1. isolated neutral Li–Xe atom pair, lowest electronic state found, positive if the Xe end is positive: scalar-relativistic r2SCAN electric dipole moment at an internuclear distance of 1.4 Å 3.84 D, electric dipole moment at an internuclear distance of 1.5 Å 4.02 D, electric dipole moment at an internuclear distance of 1.6 Å 4.18 D, electric dipole moment at an internuclear distance of 1.8 Å 4.43 D, electric dipole moment at an internuclear distance of 2 Å 4.54 D, electric dipole moment at an internuclear distance of 2.2 Å 4.47 D
2. B1 ScSb, r2SCAN structure: PBEsol + Boltzmann transport with a constant mean free path (remark: the same calculation in r2SCAN missed its lab check; without dispersion, so weakly bound layers or chains may lie too far apart; the mean Hall coefficient's sign depends on the scattering that is assumed) initial slope dρ_H/dB of the ordinary Hall resistivity at 295 K (negative if electron-like) -4.50 ×10⁻¹⁰ m³/C
3. α-cristobalite SiO2(101) with 4.9 single silanols per nm², etch step (*O)3Hf(OH) + HF(g) → (*O)3HfF + H2O(g) (HF replacing OH; Hf in place of the reacting Si atom), 1.63 nm² cell: HSE06-D3(BJ)//r2SCAN+rVV10 with a ωB97M-V cluster correction (remark: not checked against measurements) overall reaction energy (isolated reactants to isolated products) -0.49 eV, reaction energy from separated reactants to adsorbed products -1.17 eV, E_des of the gaseous product 0.68 eV
4. gaseous TaCl2(OMe), name: dichloro(methoxo)tantalum: r2SCAN-D4//ωB97X-D3(BJ) (remark: not checked against measurements) vertical ionization energy 6.87 eV, AIE 6.76 eV, E(neutral) − E(anion) with both at the neutral equilibrium geometry 0.45 eV, adiabatic electron affinity E_ea 0.71 eV, vertical electron detachment energy of the anion 1.00 eV
5. reaction TiI4* + Si* → TiI3* + SiI* on Si-terminated TiSi(210) (axes b < c < a): RPBE//rev-vdW-DF2 (remark: this method puts whole depositions too far uphill) reaction energy E_rxn, non-interacting separate adsorbates -0.16 eV
6. alpha-Al₂O₃ (#167), Ir_Al defect, net spin 1 μB at charge -1 and 2 μB at charge -2: r²SCAN (remark: one charge is never the lowest (negative U); the spin is unsure; from an extrapolated curve; such values missed their lab check) Franck–Condon energy E_FC in final charge state -2, from the ground-state geometry of initial charge state -1 1.77 eV, mean number of phonons emitted (Huang–Rhys factor) on relaxing in charge state -2 from the charge -1 geometry 44
7. ordered Hf₀.₅Zr₀.₅O₂ (#2), Si_O defect, an ordered alloy, on the 2i site with 1 Hf + 2 Zr + 1 O neighbours at a mean 2.20 Å: r2SCAN with HSE06 band edges (remark: such peaks were too low in GaN) PL band maximum ħω_max for radiative capture of a VBM hole in charge state 0 3.19 eV
8. amorphous hydrogenated carbon (a-C:H) containing 36 at.% hydrogen (C₉₆H₅₄ model), reaction C=C + HF → C(F)-CH of one molecule with one C=C bond, at one 1.37 Å bond picked for a low product, with the attacked C bonded to 1 H and 2 C, and the double bond's other C to 3 C at angles of 108° and 127° to the bond, before the molecule comes: r2SCAN+rVV10 (remark: the glass is a bond-switching model) Bader effective charge of the C being attacked -0.10 e, Bader charge of the double bond's other C 0.04 e
9. H₂ on monoclinic HfO₂(001) after fluorination to 7.6 bridging F per square nanometre, coverage 0.95 per nm², intact: HSE06-D3//r2SCAN+rVV10 (remark: not checked against measurements; one of several forms of this termination; the surface is metastable, as it has a lower form) adsorption energy E_ads (negative = exothermic) -0.21 eV
10. gas-phase reaction GaH2(NH2) → GaH + NH3: transition-state theory on ωB97M-V//PBE0-D3(BJ) (remark: not checked against measurements) log10(k∞/s⁻¹) at 200 °C -15.7, log10(k∞/s⁻¹) at 300 °C -10.5, log10(k∞/s⁻¹) at 400 °C -6.9
11. glassy InGaZnO₄, Ga atom (bonded to 4 O at 1.82 to 1.91 Å), defect-free, quenched sample 2: LAK on r2SCAN geometries (remark: such values missed their lab check; a learned potential made the glass; the sign means little, as η is near 1) NQCC C_Q for Ga-71 8.6 MHz
12. one W atom on free-standing pristine monolayer WSe₂ in the 1H phase, under 4% biaxial tension: HSE06+rVV10 on r2SCAN+rVV10 geometries (remark: the same calculation in r2SCAN+rVV10 missed its lab check) binding strength at the deepest site, measured from the isolated atom (positive if bound) 5.73 eV
13. gaseous InH2Br, name: bromodihydridoindium: binary-encounter-Bethe (BEB) theory on Hartree-Fock orbitals with an ωB97M-V threshold (remark: not checked against measurements) total electron impact ionisation cross-section at 12 eV 0.496 Å², total electron impact ionisation cross-section at 15 eV 2.03 Å², total electron impact ionisation cross-section at 20 eV 4.30 Å², total electron impact ionisation cross-section at 30 eV 6.83 Å², total electron impact ionisation cross-section at 50 eV 8.70 Å², total electron impact ionisation cross-section at 70 eV 8.91 Å²
14. [Al(N(CH₃)₂)3I] adsorbed on a γ-TiAl(110) slab terminated by Al atoms: rev-vdW-DF2 (remark: this method missed its lab check) formation energy E_f with respect to solid aluminum and gaseous CH₄, NH₃, HI and H₂ 0.96 eV
15. the gas-phase dissociation pyrrolidine → C4H8N (SMILES [CH]1CCCN1) + H: B2GP-PLYP-D3(BJ)//ωB97X-D3(BJ) (remark: not checked against measurements) bond dissociation energy D_0 3.71 eV
16. layer-ordered wurtzite GaN with Sc on 16.7% of cation sites, filling one basal plane after the next adjacent one, stress-free, Ga40Sc8N48 cell: LDA (remark: not checked against measurements) clamped static relative permittivity perpendicular to the c axis 10.52, ε_∥(0) for E ∥ c at fixed strain 11.43
17. elementary step Mo(HN(CH₃)₂)(NH)* → Mo(NH)* + HN(CH₃)₂* over β-Mo₂N(001) with mixed Mo/N termination: rev-vdW-DF2 (remark: this method missed its lab check) activation energy (E_a) relative to the adsorbed reactant state 1.20 eV
18. amorphous InZnO_x (In/Zn = 1/1), 11 non-hydroxyl O atoms (those within 4 Å of the defect) at interstitial H (charge -1; as a hydroxyl; nearest metals In at 2.6 Å, In at 2.7 Å, In at 2.7 Å, Zn at 2.9 Å and Zn at 3.1 Å): r²SCAN (remark: not checked against measurements; a learned potential made the glass; metals trap two of the electrons, and in HSE06 such forms are almost never as stable as charge +1; includes a lasting rearrangement of the glass; without the cell's charged background, about 0.2 eV higher per unit of positive charge) average initial-state O 1s core-level binding energy shift relative to the same atoms in the defect-free structure 0.07 eV
19. L12 LaPd₃ (#221): PBEsol + Boltzmann transport with electron-phonon scattering (remark: the same calculation in r2SCAN missed its lab check on Hall coefficients for a constant mean free path) initial slope dρ_H/dB of the ordinary Hall resistivity at 295 K (negative if electron-like) 1.18 ×10⁻¹⁰ m³/C, lattice-scattering-limited Hall mobility at 295 K 16 cm²/Vs
20. reaction SiH3SiH2* → SiH3* + SiH2* on Mo/Si-terminated tetragonal MoSi2(110): rev-vdW-DF2 (remark: not checked against measurements; an adsorbate has partly split) reaction energy E_rxn, non-interacting separate adsorbates 0.03 eV
21. a-In–Ga–Zn–O with cation ratio In:Ga:Zn = 1:2:1, Ga atom (bonded to 5 O; 3.31 Å from the defect) at interstitial H (charge +1; as a hydroxyl; nearest metals Ga at 2.4 Å, In at 2.6 Å, In at 2.7 Å, In at 2.9 Å and In at 3.0 Å): HSE06 on r2SCAN geometries (remark: such values missed their lab check; a learned potential made the glass) NQCC C_Q for Ga-71 -25.0 MHz
22. c-[C(C(C)(CH₃))CHCHC(C)CHCH]* → c-[C(C(C)(CH₃))CHCC(C)CHCH]* + H* on Ru(10-11): RPBE//rev-vdW-DF2 (remark: not checked against measurements) reaction energy E_rxn, non-interacting separate adsorbates 0.13 eV
23. GaN (wurtzite), Zn content 6.25% and W content 2.08% of cation sites, stress-free, one quasi-random Ga44Zn3WN48 cell: LDA (remark: the same calculation in r2SCAN+rVV10 missed its lab check) ε_∞ perpendicular to c 5.93, high-frequency dielectric constant parallel to the c axis 6.19
24. Ti₃AlC₂ MAX phase: GGA-PBEsol (remark: not checked against measurements) squared Drude plasma frequency (ħω_p)² along a 15.0 eV², cc component of the squared intraband plasma frequency, (ħω_p,cc)² 2.70 eV²
25. zinc-blende AlP, Sn_Al defect, charge +1, no free-carrier scattering, 1e20 defects/cm³: r2SCAN + T-matrix and Boltzmann transport (remark: this method missed its lab check on dopants that give free carriers; the defect's scattering is probably a little low) lattice thermal conductivity κ_L at 200 K 63.6 W m⁻¹ K⁻¹, lattice thermal conductivity κ_L at 400 K 37.2 W m⁻¹ K⁻¹, lattice thermal conductivity κ_L at 600 K 26.5 W m⁻¹ K⁻¹
26. anion bond dissociation (AuF⁻ → F + Au⁻, gas phase): ωB97M-V//ωB97X-D3(BJ) (remark: not checked against measurements; unsure, as CCSD(T) disagrees) energy of dissociation at 0 K 3.24 eV
27. P42/nmc Hf₀.₅Zr₀.₅O₂ containing 1.56% uncompensated V_O per O site, clamped to the polar phase's (111) plane at 0% biaxial strain, in its own lowest orientation, one quasi-random Hf16Zr16O63 cell: r2SCAN+rVV10 theoretical density 8.315 g/cc, effective polar phonon frequency 178 1/cm
28. Mo (#229): r²SCAN unit cell dimension a 3.156 angstrom; vs lab value: a = 3.14 Å
29. vacant O site near the boundary between non-crystalline SiO₂ and non-crystalline InGaZnO₄, 2.2 Å into the amorphous InGaZnO4 from interface 2, total charge 0, reaction: the O vacancy + H2 → 2 H on its cations: RPBE (remark: one path at one site in one model; an end point may not be fully relaxed; not checked against measurements) barrier for the forward reaction 1.05 eV
30. wurtzite GaN with Y on 8.33% of the cation sites, (0001) film at +1% biaxial strain, one quasi-random Ga44Y4N48 cell: GGA-PBEsol (remark: not checked against measurements) clamped static relative permittivity perpendicular to the c axis 11.00, ε_∥(0) for E ∥ c at fixed strain 12.56
31. the reaction CH3N(C)CH2CH2N(CH)CH3* → CH3N(C)CH2CH2NCH3* + CH* on Al/Ni-terminated NiAl(110): rev-vdW-DF2 (remark: this method missed its lab check) activation energy (E_a) relative to the adsorbed reactant state 0.72 eV
32. RuSi (#221), freestanding 0.93-nm-diameter nanowire oriented along the [100] direction, 16 atoms per repeat, as Ru8Si8, 300 K, current along the wire, by projection on atomic spheres: r²SCAN (remark: magnetic here, unlike the bulk, perhaps spuriously; functionals differ widely on its moments; its moments gain little, and may vanish with more k-points) fraction of the ballistic conductance carried by undercoordinated atoms 79.0 %